a single Ti atom adsorbed on the Cu(110) surface at a biaxial tensile strain of 1.5% was studied in transition-state theory on RPBE with r2SCAN+rVV10's prefactor (remark: not checked against measurements; the adatom is metastable, as it's lower once it enters or rearranges the surface), where its per-path rate constant for hopping in the direction with the second-lowest barrier at 25 °C equals 2.9e-12 s⁻¹, its per-path rate constant for hopping in the direction with the second-lowest barrier at 100 °C equals 2.1e-07 s⁻¹, its per-path rate constant for hopping in the direction with the second-lowest barrier at 250 °C equals 0.070 s⁻¹ and its per-path rate constant for hopping in the direction with the second-lowest barrier at 400 °C equals 81 s⁻¹.

an isolated Hf adatom on W(100) was studied in transition-state theory on RPBE with r2SCAN+rVV10's prefactor (remark: the same calculation in r2SCAN+rVV10 missed its lab check on barriers), where its per-path rate constant for hopping in the direction with the second-lowest barrier at 25 °C equals 2.6e-17 s⁻¹, its per-path rate constant for hopping in the direction with the second-lowest barrier at 100 °C equals 1.8e-11 s⁻¹, its per-path rate constant for hopping in the direction with the second-lowest barrier at 250 °C equals 8.5e-05 s⁻¹ and its per-path rate constant for hopping in the direction with the second-lowest barrier at 400 °C equals 0.42 s⁻¹.